First-principles data

formula & space group & theory & result \\
\hline
VCuP2S6 & P1 & r2SCAN with spin–orbit coupling & magnetic anisotropy constant 0.011 MJ/m³; magnetic anisotropy energy 0.014 meV per magnetic atom \\
RbGeVSe3 & P2_1/m & r2SCAN with spin–orbit coupling & magnetic anisotropy constant 0.027 MJ/m³; magnetic anisotropy energy 0.027 meV per magnetic atom \\
FeV11 & Immm & r2SCAN with spin–orbit coupling & magnetic anisotropy constant 0.012 MJ/m³; magnetic anisotropy energy 0.0024 meV per magnetic atom \\
Ni3Co4 & P6_3/m & r2SCAN with spin–orbit coupling & magnetic anisotropy constant -0.044 MJ/m³; magnetic anisotropy energy -0.0029 meV per magnetic atom \\
FePd8 & I4/mmm & r2SCAN with spin–orbit coupling & magnetic anisotropy constant 0.13 MJ/m³; magnetic anisotropy energy 0.11 meV per magnetic atom; magnetic anisotropy field 0.61 T; magnetic hardness parameter 0.75; bound on the energy product 60 kJ/m³ \\
V3Fe & P4/mmm & r2SCAN with spin–orbit coupling & magnetic anisotropy constant -0.022 MJ/m³; magnetic anisotropy energy -0.0023 meV per magnetic atom \\
YCo2Ge2 & I4/mmm & r2SCAN with spin–orbit coupling & magnetic anisotropy constant 0.54 MJ/m³; magnetic anisotropy energy 0.13 meV per magnetic atom \\
Al2Co3Zr & P4/mmm & r2SCAN with spin–orbit coupling & magnetic anisotropy constant 0.30 MJ/m³; magnetic anisotropy energy 0.050 meV per magnetic atom \\